DFT results

a-In–Ga–Zn–O with cation ratio In:Ga:Zn = 2:3:1, O atom (neighbours Ga at 1.83 Å (which has 4 O), Ga at 1.91 Å (5 O), Zn at 1.91 Å (4 O); 1.79 Å from the defect) at an O vacancy (charge +2; the missing O was bonded to 1 In, 1 Ga and 1 Zn; nearest metals Zn at 1.7 Å, Ga at 1.9 Å, In at 2.3 Å, Ga at 3.5 Å and Ga at 3.8 Å); r2SCAN ΔSCF (remark: not checked against measurements; a learned potential made the glass; without the cell's charged background, about 0.2 eV higher per unit of positive charge); O 1s core-level shift (CLS) from the mean O binding energy in the pristine film 0.53 eV
Sn3 cluster on Ir(111), lowest form found, unreacted with the surface; RPBE (remark: the same calculation in r2SCAN+rVV10 missed its lab check); Eb/n relative to isolated adatoms (positive = attractive) 0.02 eV; energy required to detach a single atom from the cluster onto the bare surface as an isolated adatom 0.01 eV; Eb = (E_slab + n E_atom − E_cluster/slab)/n 4.10 eV
face-centered cubic elemental silver, substitutional Pt dopant next to a single vacancy (PtAg–VAg), in the lowest form on its migration path; PBEsol (remark: a rival form or path lies close; this method missed its lab check); lowest eigenvalue of the elastic dipole tensor (positive for lattice expansion) -5.8 eV; intermediate principal elastic dipole component (sign convention: positive = expansive) -5.6 eV; maximum eigenvalue of the elastic dipole tensor Pij (positive = expansive) -5.6 eV
Al(N(CH3)2)(CH3O)* -> Al(CH3O)* + N(CH3)2* on D023-ZrAl3(110), Al terminated; rev-vdW-DF2 (remark: this method puts whole depositions too far uphill); energy of reaction with all species adsorbed separately 0.02 eV